Computed values

gas-phase dissociative ionization e⁻ + Al(EtCp)Me → Al(EtCp) + CH3⁺ + 2 e⁻ by B2GP-PLYP-D3(BJ)//ωB97X-D3(BJ) (remark: not checked against measurements) → 0 K thermochemical limit for the reaction 10.79 eV
one H2 molecule on free-standing pristine monolayer InSe by RPBE-D3(0) on r2SCAN+rVV10 geometries (remark: r2SCAN+rVV10 missed its lab check on the few such cases measured) → E_ads (physisorption, negative = bound) -0.046 eV, E_ads at the in-pore minimum (free-gas reference, negative if exothermic) 0.58 eV
amorphous Ga2O3, Ga atom (bonded to 4 O at 1.83 to 1.87 Å) (the 2nd highest in coupling of 3 such), quenched, defect-free, sample ID 4 by r2SCAN (remark: such values missed their lab check; a learned potential made the glass) → C_Q (e²qQ/h) of ⁷¹Ga 13.4 MHz, quadrupole asymmetry parameter η 0.88
gas-phase dissociation AlMe3(OMe2) → AlMe3 + Me2O by ωB97M-V//ωB97X-D3(BJ) (remark: not checked against measurements) → bond dissociation energy (BDE) at 0 K 0.84 eV
interstitial H near the interface of amorphous ZrO2 on amorphous Al2O3, 1.7 Å into the amorphous Al2O3 from interface 1, bonded to 1 O at charge +1, bonded to 1 Al at charge -1, Fermi level at the VBM of amorphous ZrO2, against H2 molecules by r2SCAN (remark: one site in one model; the H stays a proton, with its electrons on the stack's own atoms; not checked against measurements) → formation energy of the defect with charge q = 0 1.43 eV
molybdenite (molybdenum disulphide) [P6_3/mmc], Cl_{S}-O_{S} associate, 2H polytype, at the measured lattice, charge +1, atom: O with 3 Mo at 2.05 Å, part of the defect by r2SCAN → ground-state q_Bader(O) -1.05 e
amorphous SiO2 with 4.1 OH per nm², reaction O-H* + MoF6 → O-MoF5* + HF at a full inhibitor layer of trimethoxy(propyl)silane (bound by Si(nPr)(OMe)3 + H* → SiC5H13O2* + CH4O; 2.8 per nm²), 1.45 nm² cell, gas at 10 Pa by transition-state theory on optB88-vdW//r2SCAN+rVV10 (remark: not checked against measurements; one patch of a glass that a learned potential made; the slab has a lower form; with estimated vibrations) → log k (base 10, k in s⁻¹) for the surface reaction from the adsorbed state at 400 °C -5.2
gas-phase dissociation MoCp(OMe)2 → Mo(OMe)2 + Cp by PBE0-D3(BJ)//ωB97X-D3(BJ) (remark: not checked against measurements; a ground state's spin is unsure) → bond dissociation energy (BDE) at 0 K 3.79 eV
reduced-density amorphous InGaZnO4 (ρ = 5.53 g cm⁻³), 18 non-hydroxyl O atoms (those within 4 Å of the defect) at an O vacancy holding two H (charge +2; as one H on metal and a hydroxyl; the missing O was bonded to 2 In, 1 Ga and 1 Zn; nearest metals Ga at 1.7 Å, Zn at 2.0 Å, In at 2.6 Å, In at 2.9 Å and Ga at 3.1 Å) by r2SCAN (remark: not checked against measurements; a learned potential made the glass; without the cell's charged background, about 0.2 eV higher per unit of positive charge) → initial-state contribution to the mean oxygen 1s binding-energy shift from the same atoms in the absence of the defect 0.15 eV
gaseous GaF3(OH2) by PBE0-D3(BJ) → dipole moment μ 4.87 D, E(HOMO) -10.85 eV, calculated frontier orbital energy gap 9.27 eV, zero-point energy (ZPE) 83.5 kJ mol⁻¹, S°(298 K) 358 J/(mol K), wavenumber of the strongest IR-active mode in the harmonic approximation 538 cm^-1
rock-salt magnesia, Vac_{Mg} center, charge +2, spin 2, about D4h symmetry, nucleus: Mg with 6 O at 2.00 to 2.25 Å, 2.25 Å from the atom with the most spin, mean of 4 alike by HSE06 (remark: HSE06, which gave the structure, may spread the hole too far; the isotropic part lacks core polarization) → smallest-magnitude principal value of the ²⁵Mg hyperfine tensor 1.05 MHz, intermediate-magnitude principal value of the ²⁵Mg hyperfine tensor 1.64 MHz, largest-magnitude principal value of the ²⁵Mg hyperfine tensor 1.65 MHz
bare Mo(110), triethylaluminium adsorbed on a full inhibitor layer of aniline (bound by aniline → C6H6N* + ½ H2; 2.6 per nm²), less one molecule per cell,, 1.54 nm² cell by rev-vdW-DF2//r2SCAN+rVV10 (remark: not checked against measurements) → molecular ΔE_ads (negative for binding) -1.86 eV